DFT results

[r2SCAN] layered hexagonal (held flat) GaN with Mg on 33.3% of the cation sites and Nb on 16.7% of the cation sites, stress-free, one quasi-random Ga24Mg16Nb8N48 cell (remark: not checked against measurements): cell parameter a = 3.471 Å, cell parameter c = 4.458 Å
[LDA] two-layer H-MoTe2 slab in parallel orientation shearing from AbA-BcB to AbA-CaC stacking order, under a vertical pressure of 4 GPa, sites lettered from the bottom, anions in capitals (remark: not checked against measurements): line energy of a shear domain wall in the Frenkel-Kontorova model = 1.658 eV/nm, line energy of a tensile domain wall in the Frenkel-Kontorova model = 2.637 eV/nm, tensile domain wall width (Frenkel-Kontorova model) = 3.03 nm
[TASK on r2SCAN+rVV10 geometries] short-circuited Pt(001)/PbTiO3(001)/Pt(001) capacitor with a tetragonal P4mm film, 17 cation planes thick, ending in TiO2, fcc Pt strained to fit the film, abrupt single-domain model, with Zr in place of all the outermost cations at its top interface, polarized toward the top interface (remark: not checked against measurements; a band edge is near the Fermi level in r2SCAN+rVV10, so carriers may spill into the film): change in electron barrier height at the top interface relative to the stoichiometric interface = 1.59 eV
[ωB97M-V//ωB97X-D3(BJ)] the gas-phase dissociative ionization e⁻ + HfCp(NMe2)2 → HfCp(NMe2)⁺ (rearranged) + NMe2 + 2 e⁻ (remark: not checked against measurements): thermodynamic threshold (T = 0 K) = 9.41 eV
[ωB97M-V//r2SCAN+rVV10] a-SiO2 slab with 4.1 surface OH per nm², reaction [C2H3O2]* + Hf(MeCp)2Me2 → Me* + [C2H3O2]Hf(MeCp)2Me (Hf(MeCp)2Me2 = dimethylbis(methylcyclopentadienyl)hafnium) at a full inhibitor layer of acetic acid (bound by AcOH + OH* → C2H3O2* + H2O; 3.4 per nm²), 1.45 nm² cell (remark: not checked against measurements; an unconfirmed saddle; one patch of a glass that a learned potential made; the slab has a lower form): transition-state energy relative to the separated reactants = 0.46 eV, energy barrier with respect to the adsorbed state = 1.44 eV
[harmonic transition-state theory on RPBE//rev-vdW-DF2] loss of one O atom from adsorbed CF3C(O)2CHC(O)CF2O to the Cu(111) surface, leaving CF2C(O)CHC(CF3)(O)O* and O*: 200 °C forward rate constant, log10(k/s⁻¹) = -2.5, 300 °C forward rate constant, log10(k/s⁻¹) = 0.3, 400 °C forward rate constant, log10(k/s⁻¹) = 2.2, base-10 logarithm of the per-site reverse rate constant in s⁻¹ at 300 °C and unit coverages = 10.6
[rev-vdW-DF2] reaction MoO2Cl2(g) + CH3OH(g) → Mo(s) + HCHO(g) + O2(g) + 2 HCl(g) (remark: this method missed its lab check, putting depositions too far uphill): reaction energy (electronic) = 6.52 eV, Gibbs reaction energy at 200 °C, all gases at 1 bar each = 5.01 eV, Gibbs reaction energy at 300 °C, all gases at 1 bar each = 4.75 eV, Gibbs reaction energy at 400 °C, all gases at 1 bar each = 4.49 eV
[r2SCAN] antipolar orthorhombic (Pbca) ZrO2 with Al on 3.12% of the cation sites, Ga on 3.12% of the cation sites and compensating vacancies on 1.56% of the O sites, stress-free, one quasi-random Zr30AlGaO63 cell (remark: not checked against measurements): energy difference from the polar Pca2_1 phase, E − E(Pca2_1) = 8.4 meV per formula unit
[harmonic transition-state theory on RPBE//rev-vdW-DF2] the reaction SiIN(C(CH3)(NCH3))(CH3)* → Me-amd* + SiI* on Ru/Si-terminated CsCl-type RuSi(110), Me-amd: N,N'-dimethylacetamidinate (remark: the saddle has no imaginary mode on a rigid slab): 200 °C forward rate constant, log10(k/s⁻¹) = 6.0, 300 °C forward rate constant, log10(k/s⁻¹) = 7.1, 400 °C forward rate constant, log10(k/s⁻¹) = 7.9, base-10 logarithm of the per-site reverse rate constant in s⁻¹ at 300 °C and unit coverages = 9.6
[PBEsol] monoclinic (P21/c) ZrO2 with La on 6.25% of the cation sites and Ta on 6.25% of the cation sites, stress-free, one quasi-random Zr28La2Ta2O64 cell (remark: not checked against measurements): energy difference from the polar Pca2_1 phase, E − E(Pca2_1) = -34.5 meV per formula unit
[HSE06 on r2SCAN geometries] InGaZnO4 (amorphous, quench rate = 270 K/ps), O atom (bonded to 3 In and 1 Ga; 3.09 Å from the defect) at interstitial H (charge -1; as a hydroxyl; nearest metals In at 2.5 Å, In at 2.5 Å, In at 2.8 Å, Zn at 2.8 Å and In at 3.0 Å) (remark: such values missed their lab check; a learned potential made the glass; metals trap two of the electrons, and in HSE06 such forms are almost never as stable as charge +1): ¹⁷O QCC (C_Q) = -3.21 MHz
[RPBE//rev-vdW-DF2] surface-bound CHCHCHCHC on silicon-terminated tetragonal MoSi2(112) (remark: the same calculation in rev-vdW-DF2 missed its lab check; the surface itself rearranges): formation energy w.r.t. CH4(g) + H2(g) = 6.78 eV
[r2SCAN+rVV10] Ga-doped wurtzite Al0.75Sc0.25N with Ga on 16.7% of cation sites, (0001) film at -2% biaxial strain, one quasi-random Al28Sc12Ga8N48 cell, uniform polarization reversal through the layered hexagonal structure (remark: not checked against measurements): polarization reversal barrier = 484.7 meV per formula unit, reaction energy of polarization switching, E_final − E_initial, without dopant rearrangement = 4.8 meV per formula unit
[r2SCAN+rVV10//rev-vdW-DF2] reaction Ni(Cp)* → Ni(cyclo[CCHCHCHCH])* + H* on Al/Ni-terminated NiAl(110) precovered with 3.2 I per nm², 0.94 nm² cell (remark: the same calculation in rev-vdW-DF2 missed its lab check on clean surfaces' barriers; the barrier may be too high, as the path starts above the reactants' lowest state): activation energy (E_a) relative to the adsorbed reactant state = 2.01 eV, reverse barrier height, E_b,rev, from products at infinite separation on the surface = 1.10 eV
[r2SCAN+rVV10] Si(100)-(2×1), with one H on each dimer atom, etch step (*Si)2SiCl2 + Cl2(g) → (*Si)SiCl3 + *SiCl (Cl2 breaking the Si-Si back bond; once the site has reacted with 1 HCl), 1.18 nm² cell: length of the new Si-Cl bond in the product (shorter of two) = 2.06 Å, length of the new Si-Cl bond in the product (longer of two) = 2.14 Å
[r2SCAN-D4//ωB97X-D3(BJ)] gas-phase DI process e⁻ + Ti(SH)4 → 2e⁻ + Ti(SH)3⁺ + SH (remark: not checked against measurements): thermodynamic threshold (T = 0 K) = 10.78 eV
[transition-state theory with Eckart tunneling on PBE0-D3(BJ)//ωB97X-D3(BJ)] oxidative addition reaction Rh(Me-amd)(CO)2(g) + SiH4(g) → RhH(Me-amd)(SiH3)(CO)2(g), Me-amd: N,N'-dimethylacetamidinate (remark: the same calculation in ωB97M-V missed its lab check on rates; may be far slower at low pressure): decadic logarithm of the reaction rate constant in cm³ per molecule per second at 100 °C in the high-pressure limit = -19.6, decadic logarithm of the reaction rate constant in cm³ per molecule per second at 200 °C in the high-pressure limit = -18.3, decadic logarithm of the reaction rate constant in cm³ per molecule per second at 300 °C in the high-pressure limit = -17.5, decadic logarithm of the reaction rate constant in cm³ per molecule per second at 400 °C in the high-pressure limit = -16.9
[r2SCAN] amorphous oxide with a metal composition of In:Ga:Zn = 1:1:2, In atom (bonded to 6 O; 2.46 Å from the defect) at interstitial H (charge +1; as a hydroxyl; nearest metals In at 2.5 Å, Zn at 2.5 Å, Zn at 2.5 Å, Ga at 2.9 Å and In at 3.2 Å) (remark: such values missed their lab check, which had only other elements; a learned potential made the glass): ¹¹⁵In nuclear quadrupole coupling constant (C_Q) = 259 MHz, asymmetry parameter η of the electric field gradient tensor = 0.70
[r2SCAN] regular Si-Si bond with added 2 H near the interface of SiO2 on Si(001), 0.2 Å into the amorphous SiO2 from interface 2 (remark: one site in one model; not checked against measurements): binding energy (positive if bound) relative to 2 separate atoms of interstitial H 7.1 Å into the Si (Fermi level at the VBM of Si) = 1.70 eV, binding energy (positive if bound) relative to 2 separate atoms of interstitial H 7.1 Å into the Si (Fermi level at mid-gap of Si) = 2.46 eV, binding energy (positive if bound) relative to 2 separate atoms of interstitial H 7.1 Å into the Si (Fermi level at the CBM of Si) = 2.49 eV
[PBEsol on HSE06 geometries] beta-Si3N4, C_N-B_Si pair, charge -1, spin 1/2, on the N site with 3 Si at a mean 1.73 Å, about Cs symmetry, nucleus: B with 3 N at 1.62 Å and 1 C at 1.64 Å, part of the defect, 1.64 Å from the atom with the most spin: isotropic ¹¹B hyperfine coupling constant = -19.4 MHz, dipolar hyperfine coupling T of ¹¹B (A∥ = a_iso + 2T) = 1.47 MHz, nuclear quadrupole coupling constant of ¹¹B = -1.12 MHz, Voronoi spin population of the atom = 0.001 electrons
[RPBE//rev-vdW-DF2] RhH(PF3)4 adsorbed on Rh(111) precovered with 5.1 P per nm², 1.57 nm² cell (remark: the same calculation in rev-vdW-DF2 missed its lab check on clean surfaces; it binds differently on the clean surface): ΔΔE_ads vs. clean surface (positive = weaker binding) = -1.11 eV
[transition-state theory on optB88-vdW//r2SCAN+rVV10] bare Ru(0001) slab, reaction Ta(NMe2)5 → Ta(NMe2)4* + NMe2* (Ta(NMe2)5 = pentakis(dimethylamido)tantalum) at a full inhibitor layer of (dimethylamino)trimethylsilane (bound by SiMe3(NMe2) → SiC5H14N* + ½ H2; 1.9 per nm²), less one molecule per cell,, 1.57 nm² cell, gas at 10 Pa (remark: not checked against measurements; an unconfirmed saddle; the product can fall back, so it assumes a further step that takes 1 s; with estimated vibrations): log10 of the net turnover frequency in s⁻¹ at 150 °C, neglecting competing reactions = -10.3, log10 of the net turnover frequency in s⁻¹ at 250 °C, neglecting competing reactions = -10.6, log10 of the net turnover frequency in s⁻¹ at 350 °C, neglecting competing reactions = -11.9
[PBEsol] HfN in Fm-3m, random substitution of nitrogen by oxygen, 12.0 per 100 lattice sites, or 24% of the N sites: typical nearest-neighbour O–O separation = 3.07 Å, typical distance d(O–N) to the closest N atom = 3.11 Å, typical distance d(O–Hf) to the closest Hf atom = 2.26 Å, typical nearest-neighbour N–N separation = 3.15 Å, typical distance d(N–Hf) to the closest Hf atom = 2.19 Å, typical nearest-neighbour Hf–Hf separation = 3.07 Å
[a collision-limit estimate on CCSD(T)//PBE0-D3(BJ)] gas-phase reaction GaH2(SH) → GaH2 + SH (remark: not checked against measurements): log10(k∞,max/s⁻¹) at 200 °C = -23.5, log10(k∞,max/s⁻¹) at 300 °C = -16.4, log10(k∞,max/s⁻¹) at 400 °C = -11.4
[HSE06] monoclinic HfO2 in P21/c, Br_O, in its lowest form at each charge (remark: not checked against measurements): lowest principal value of the elastic dipole tensor for q = +1, E_F = E_VBM (positive = expansive) = 0.3 eV, intermediate principal value of the force dipole tensor (elastic dipole, positive for dilation of the crystal) in the +1 charge state, E_F at the valence band top = 10.0 eV, highest principal component of the elastic dipole tensor, P_max (charge state +1, Fermi level at the valence band maximum, positive for expansion of the host) = 29.6 eV
[rev-vdW-DF2] substitutional S on one Si site 1.5 Å below the Si-terminated IrSi(011) surface, axes b < a < c, S relaxes off the site: z(S) − z(top atoms of clean surface) = 0.47 Å, off-site displacement of S = 2.01 Å, r(S–nearest Ir) = 2.33 Å, r(S–nearest Si) = 2.53 Å, S Bader charge = -0.39 e, maximum relaxation distance of any host atom = 1.02 Å
[r2SCAN + Landauer transport] Ti substituting for Si at the asymmetric 82° grain boundary (-1 3 -2)/(-1 0 1) in C54 TiSi2, lowest arrangement found, 9.93 antisite atoms per nm², with a the shortest axis and c the longest (remark: this method missed its lab check on pure metals' clean boundaries; a lower structure may exist; may depend on the cell's size): AR = 3.36 fΩ m², average reflection probability R for electrons incident from the (-1 3 -2) grain = 67.8 %, average reflection probability R for electrons incident from the (-1 0 1) grain = 68.6 %, specific Landauer conductance (per unit area) = 0.2028 ×10¹⁵ S/m²
[B3LYP-D4/C-PCM] third intermediate in the aqueous cleavage of the Si-Ge bond of SiH2F-GeH3 (a cluster model of SiGe) by HF2⁻, 3 further explicit waters, etchant at 1 mol/L, associative path; at this point: with the bond broken and a new group on the center: Si(central)–Ge(leaving) bond length = 4.767 Å
[transition-state theory on r2SCAN+rVV10] native copper oxide modeled as Cu2O(100) with 5.6 bridging OH nm⁻², reaction HfCl4 → HfCl3* + Cl* at a full inhibitor layer of acetic acid (bound by AcOH + OH* → C2H3O2* + H2O; 5.6 per nm²), 1.43 nm² cell, gas at 10 Pa (remark: not checked against measurements; a surface atom is drawn up, over an unknown barrier; from a constrained structure, not a true saddle; the top may be a constrained point on the way into the layer; with estimated vibrations): base-10 logarithm of the Arrhenius A factor for reaction from the adsorbed precursor state in s⁻¹ at 250 °C = 13.1
[r2SCAN] Ti2AlC in P63/mmc, B_i, most stable site, B next to 3 Al (remark: rough, from a coarse k-mesh): V_rel = -3.2 Å3
[RPBE//rev-vdW-DF2] the reaction AlH2F* → AlHF* + H* on Al-terminated Al3Ti(110): activation energy (E_a) relative to the adsorbed reactant state = 0.39 eV, transition-state energy referenced to the vapour-phase reactant = -0.99 eV
[r2SCAN+rVV10] polar orthorhombic (Pca21) HfO2 with Al on 6.25% of the cation sites and compensating vacancies on 1.56% of the O sites, (111) film at -1% biaxial strain, one quasi-random Hf30Al2O63 cell, single domain, axis 1 the long one and 3 along the polarization as counted from fluorite (remark: not checked against measurements): piezoelectric coefficient e33 = -1.62 C/m2, piezoelectric coefficient e31 = -1.50 C/m2, piezoelectric coefficient e32 = -1.70 C/m2, piezoelectric coefficient e15 = -0.25 C/m2, piezoelectric coefficient e24 = 0.79 C/m2